Computed values

Formula	System	Theory	Remark	ion-clamped dielectric constant perpendicular to c	High-frequency relative permittivity ε∞ along c
wurtzite GaN with Lu on 33.3% of the cation sites	(0001) film at +2% biaxial strain, one quasi-random Ga32Lu16N48 cell	DFT-PBEsol	the same calculation in r2SCAN+rVV10 missed its lab check	6.44	6.63